DFT results

SevenNet-l3i5 (machine-learned potential) run on Fe₂Co₄AlZn [P4/nmm, no. 129] finished: formation energy = -0.26 eV/atom
DFT-HSE06 run on Mg2PbZnTe4 [Cm], on the lattice of Mg2CdZnTe4 finished: calculated smallest direct gap = 1.797 eV
PET-OMat-S (machine-learned potential) run on WPt₅ [P4/mmm, no. 123], at a pressure of 16 GPa finished: volume = 14.7 Å³/atom
DFT-PBEsol run on NbWIr₆ [P3̄m1, no. 164] finished: lattice constant a = 5.511 Å, lattice constant c = 8.806 Å, density = 20.51 g/cm³, mean distance to the nearest neighbour = 2.698 Å